Computed values

Formula & Space group & System & Functional & r_min(C–Al), charge state q = -1 [Å] & Displacement of C from the lattice site in charge state -1 [Å] \\
\hline
ordered AlSb₀.₁₂₅As₀.₈₇₅ & F4̄3m & C_As center, an ordered alloy, on the 24g site with 4 Al neighbours at a mean 2.47 Å & HSE06 hybrid DFT & 2.02 & 0.01 \\